Cs7Fe4F15 in P21/c by MGGAC => largest atomic spin magnetic moment 3.745 Bohr magnetons
Rb2PuCl6 in P-3m1, (10-10) surface, 6.3 Å film by HLE16 => largest atomic spin magnetic moment 5.029 Bohr magnetons
Li-aegirine (FeLiO6Si2) in C2/c, no. 15 by r2SCAN meta-GGA (remark: not the ground state) => largest atomic spin magnetic moment 4.051 Bohr magnetons
CrN6Ti3Zr2 in C2/m, no. 12 by HSE06 hybrid DFT => largest atomic spin magnetic moment 2.587 Bohr magnetons
Ga2MgN4Sn in I-42m, no. 121, vanadium dopant on a tin site, substituted fraction x = 1/4 by TM => largest atomic spin magnetic moment 0.858 Bohr magnetons
scandium(III) sulfide in C2/c, no. 15, P_S (site 1 of 2), substituted fraction x = 1/30 by HSE06 hybrid DFT (remark: doubtful: two programs disagree under PBEsol) => largest atomic spin magnetic moment 0.535 Bohr magnetons
MgVO3 in Cmcm, (110) surface, 9.3 Å film by DFT-LDA => largest atomic spin magnetic moment 0.949 Bohr magnetons
AlCoTiV(110) slab in F-43m, no. 216, thickness t = 8.4 Å by r2SCAN+rVV10 (remark: doubtful) => largest atomic spin magnetic moment 2.329 Bohr magnetons
elpasolite-type K2LiFeF6 in Fm-3m by r2SCAN-L => largest atomic spin magnetic moment 4.133 Bohr magnetons
F8Fe2Hf in I-42m, no. 121 by r2SCAN+rVV10 => largest atomic spin magnetic moment 3.555 Bohr magnetons
YbVO4 in I41/amd by MS-PBEl (remark: 4f levels left out; 4f moments left out) => largest atomic spin magnetic moment 0.000 Bohr magnetons
O6Ti2V in Pnnm, no. 58 by HSE12s => largest atomic spin magnetic moment 0.836 Bohr magnetons